DFT results

formula, system, method, result
L12 ScRh3, -, PBEsol+DMFT, maximum dynamically screened moment of a d shell in the paramagnetic state 0.082 Bohr magnetons; largest instantaneous d-shell magnetic moment 1.238 Bohr magnetons; quasiparticle mass renormalization 1.157
tetragonal PtS, "Mo_Pt center, x_Mo = 12.5%", PBEsol+DMFT, maximum dynamically screened moment of a d shell in the paramagnetic state 3.369 Bohr magnetons; largest instantaneous d-shell magnetic moment 3.555 Bohr magnetons